At the r²SCAN level, W3S8O (Cmmm, no. 65) (under an applied pressure of 4 GPa) shows an a of 8.951 Å, a lattice constant b of 15.44 Å, a lattice constant c of 4.368 Å, a mass density of 4.532 g/cm3, a mean distance to the closest neighbouring atom of 2.244 Å and a shortest O nearest-neighbour distance of 2.184 Å.
At the r²SCAN level, SrBiBS4 (C2/m) shows an a of 14.46 Å, a lattice constant b of 6.200 Å, a lattice constant c of 7.597 Å, a mass density of 4.345 g/cm3, a mean distance to the closest neighbouring atom of 2.190 Å and a conventional unit-cell parameter β of 102.2 degrees.